DFT results

## oxidative addition reaction IrCl3 + CH3CH2I → Ir(C2H5)Cl3I in the gas phase
r2SCAN-D4//ωB97X-D3(BJ) results
remark: the same calculation in ωB97M-V missed its lab check on activation energies; strong spin-orbit coupling is left out; backside and radical paths weren't searched
activation enthalpy at 298 K (from separated reactants, triplet path): -13.9 kJ/mol